{"formula": "Pd₆NbMg", "sg": "P4/mmm, No. 123", "xc": "HISS", "mean density of states in a window of roughly ±0.4 eV centred on EF [states/eV per atom]": 0.196}
{"formula": "HfCuSn", "sg": "I4/mmm", "case": "Pb substituting for Sn, 1 in 10", "xc": "DFT-PBEsol", "mean density of states in a window of roughly ±0.4 eV centred on EF [states/eV per atom]": 0.376}